Calculations on Li2Ta2SeTe3 in P3m1 with GGA-PBEsol yield an elastic Debye temperature of 262.0 K.

With r²SCAN, we obtain for MgZrF6 in P4/mmm a formation energy of -3.68 eV per atom.

With GGA-PBEsol, we obtain for Pb2ZnS3 in Immm a volume of 22.3 Å³ per atom.

With HSE06+D3(BJ), we obtain for VSnNbS6 in Cm a net magnetic moment of 0.22 μB per atom.